Simulation summary

Calculations on monoclinic YNiO₃ perovskite with r²SCAN+U yield an enthalpy of formation of -2.51 eV/atom.
Calculations on Zn2Sb3As in P21/c with HSE06 hybrid DFT yield a theoretical direct band gap of 0.87 eV.
With r2SCAN meta-GGA, we obtain for the Al1 In1 Mg1 O8 Zn4 (001) surface in No. 6 a surface energy σ of 0.66 J m-2.
With r²SCAN+rVV10, we obtain for Bi2 Te3 Y3 in No. 129 a net magnetization of 0.00 μB/atom.
Calculations on the Re1 Ta3 (103) surface in No. 71 with r2SCAN meta-GGA yield a WF of 3.80 eV.
With DFT (PBEsol), we obtain for LiCuAs in F-43m a ρ_calc of 5.44 g/cm3 and a total density of states (TDOS) at EF of 0.39 per eV per atom.
Calculations on La2 Li1 O3 in No. 71 with DFT (PBEsol) yield a theoretical bandgap of 0.00 eV.
With rev-vdW-DF2, we obtain for Ag2 Li2 Pd1 in No. 166 an enthalpy of formation of -0.24 eV/atom.